We ran transition-state theory on rev-vdW-DF2//r²SCAN+rVV10 on the reaction O-AlMeCl* + N2O → O-AlCl(OMe)* + N2 (oxidant's insertion; following O-H* + AlMe2Cl → O-AlMeCl* + CH4; the grafted Al is bonded to one O and one OH of the surface) on low-cristobalite SiO2(101) carrying 4.9 single (Q³) SiOH groups per 100 Å² (periodic cell with a 1.63 nm² cross section) (remark: not checked against measurements) and found that its log10(r/s⁻¹) per free site from the gas at 1 Torr and 100 °C is -16.2, its log10(r/s⁻¹) per free site from the gas at 1 Torr and 200 °C is -12.2, its log10(r/s⁻¹) per free site from the gas at 1 Torr and 300 °C is -9.6, its log10(r/s⁻¹) per free site from the gas at 1 Torr and 400 °C is -7.7, its decadic logarithm of the unimolecular rate constant (s⁻¹) for reaction of the adsorbed complex at 100 °C is -8.7 and its decadic logarithm of the unimolecular rate constant (s⁻¹) for reaction of the adsorbed complex at 200 °C is -4.2.
When the etch step (*Ge)2Ge(OH)2 + H2O(g) → (*Ge)Ge(OH)3 + *GeH (H2O breaking the Ge-Ge back bond; once the site has reacted with 1 H2O) on (2×1) Ge(100) with one hydrogen atom chemisorbed on each atom of the surface dimers (periodic slab with a lateral area of 1.28 nm²) is calculated with transition-state theory on HSE06-D3(BJ)//r²SCAN+rVV10 with a ωB97M-V cluster correction (remark: r2SCAN+rVV10 missed its lab check on barriers), the log10(r/s⁻¹) for barrier crossing per vacant site from the gas at 1 Torr and 25 °C is -17.4, the log10(r/s⁻¹) for barrier crossing per vacant site from the gas at 1 Torr and 250 °C is -8.7, the log10(r/s⁻¹) for barrier crossing per vacant site from the gas at 1 Torr and 600 °C is -4.0, the decadic logarithm of the barrier-crossing rate constant in s⁻¹ from the adsorbed state at 25 °C is -13.5, the decadic logarithm of the barrier-crossing rate constant in s⁻¹ from the adsorbed state at 250 °C is -2.1 and the decadic logarithm of the barrier-crossing rate constant in s⁻¹ from the adsorbed state at 600 °C is 4.0.
We ran transition-state theory on RPBE//r²SCAN+rVV10 on the etch step (*N)SiCl3 + Cl2(g) → *NCl + SiCl4(g) (Cl2 breaking the last Si-N back bond; once the site has reacted with 2 HCl) on Cl/NH-terminated β-Si3N4(0001) (6.0 Cl/nm², 6.0 NH/nm²) (periodic slab with a lateral area of 1.50 nm²) (remark: r2SCAN+rVV10 missed its lab check on barriers; a lower path may exist; includes the strain of a crowded layer) and found that its log10(r/s⁻¹) for barrier crossing per vacant site from the gas at 1 Torr and 25 °C is -37.5, its log10(r/s⁻¹) for barrier crossing per vacant site from the gas at 1 Torr and 250 °C is -20.4 and its log10(r/s⁻¹) for barrier crossing per vacant site from the gas at 1 Torr and 600 °C is -11.2.
When the etch step (*Si)2SiI2 + HI(g) → (*Si)SiI3 + *SiH (HI breaking the Si-Si back bond; once the site has reacted with 1 HI) on (2×1) Si(100) with one hydrogen atom chemisorbed on each atom of the surface dimers (periodic slab with a lateral area of 1.18 nm²) is calculated with transition-state theory on r²SCAN+rVV10 (remark: this method missed its lab check on barriers), the log10(r/s⁻¹) for barrier crossing per vacant site from the gas at 1 Torr and 25 °C is -15.5, the log10(r/s⁻¹) for barrier crossing per vacant site from the gas at 1 Torr and 250 °C is -7.6, the log10(r/s⁻¹) for barrier crossing per vacant site from the gas at 1 Torr and 600 °C is -3.3, the decadic logarithm of the barrier-crossing rate constant in s⁻¹ from the adsorbed state at 25 °C is -8.7 and the decadic logarithm of the barrier-crossing rate constant in s⁻¹ from the adsorbed state at 250 °C is 0.2.
We ran transition-state theory on rev-vdW-DF2//r²SCAN+rVV10 on the reaction O-H* + TiCl4 → O-TiCl3* + HCl (first ligand exchange) on chlorinated alpha-Al2O3(0001), terminal Cl at 5.1 per nm² and bridging OH at 5.1 per nm² (periodic cell with a 1.37 nm² cross section) (remark: r2SCAN+rVV10 missed its lab check on barriers) and found that its log10(r/s⁻¹) per free site from the gas at 1 Torr and 100 °C is -19.9, its log10(r/s⁻¹) per free site from the gas at 1 Torr and 200 °C is -15.2, its log10(r/s⁻¹) per free site from the gas at 1 Torr and 300 °C is -12.0, its log10(r/s⁻¹) per free site from the gas at 1 Torr and 400 °C is -9.8, its decadic logarithm of the unimolecular rate constant (s⁻¹) for reaction of the adsorbed complex at 100 °C is -11.4 and its decadic logarithm of the unimolecular rate constant (s⁻¹) for reaction of the adsorbed complex at 200 °C is -6.1.
We ran transition-state theory on ωB97M-V//r²SCAN+rVV10 on the etch step (*Ge)GeF3 + HF(g) → *GeH + GeF4(g) (HF breaking the last Ge-Ge back bond; once the site has reacted with 2 F2) on Si0.5Ge0.5(100)-(2×1) with one F per dimer atom (lateral cell area of 1.22 nm²) (remark: r2SCAN+rVV10 missed its lab check on barriers; one random arrangement of the alloy) and found that its log10(rate/s⁻¹) per free site, from the gas at 1 Torr and 25 °C is -26.4, its log10(rate/s⁻¹) per free site, from the gas at 1 Torr and 250 °C is -14.1, its log10(rate/s⁻¹) per free site, from the gas at 1 Torr and 600 °C is -7.5, its common logarithm of the elementary-step rate constant in s⁻¹ at 25 °C, referenced to the adsorbed state is -23.3, its common logarithm of the elementary-step rate constant in s⁻¹ at 250 °C, referenced to the adsorbed state is -8.1 and its common logarithm of the elementary-step rate constant in s⁻¹ at 600 °C, referenced to the adsorbed state is 0.0.
We ran transition-state theory on RPBE//r²SCAN+rVV10 on the ligand transfer F* + CH3COOH → CH3COO* + HF, which hands CH3COO to a top Hf atom (originally bonded to 6 F) on (100) facet of HfF4 (lateral cell area of 1.52 nm²) (remark: r2SCAN+rVV10 missed its lab check on barriers) and found that its log10(rate/s⁻¹) per free site, from the gas at 1 Torr and 350 °C is -4.8, its common logarithm of the elementary-step rate constant in s⁻¹ at 150 °C, referenced to the adsorbed state is -0.9, its common logarithm of the elementary-step rate constant in s⁻¹ at 250 °C, referenced to the adsorbed state is 1.7 and its common logarithm of the elementary-step rate constant in s⁻¹ at 350 °C, referenced to the adsorbed state is 3.4.